Simulation summary

1. double perovskite Ba₂MgWO₆: r2SCANh (remark: the highest of several) longitudinal-optical (LO) phonon frequency at the Brillouin zone center 714 1/cm
2. delafossite LaCuO₂: PBE0 (remark: the highest of several in any direction) longitudinal-optical (LO) phonon frequency at the Brillouin zone center 701 1/cm